Within PBEsol + a wind-force scattering model, the hop of a single Si impurity into an adjacent Ru vacancy in Ru (space group P6₃/mmc, #194) (hop length 2.7 Å, hop vector (1, 1, 0) in units of the lattice vectors a, b, c) (remark: the same calculation in r2SCAN missed its lab check; its sign is often wrong in transition metals) is found to have a K (= Z*w·ρ, j ∥ jump direction, negative along the electron flow) of 96 μΩ·cm.

Within PBEsol + a wind-force scattering model, the hop of a single Cu impurity into an adjacent Ag vacancy in Ag (space group Fm-3m, #225) (hop length 2.9 Å, hop vector (0, 0.5, 0.5) in units of the lattice vectors a, b, c) (remark: the same calculation in r2SCAN missed its lab check) is found to have a K (= Z*w·ρ, j ∥ jump direction, negative along the electron flow) of -81 μΩ·cm.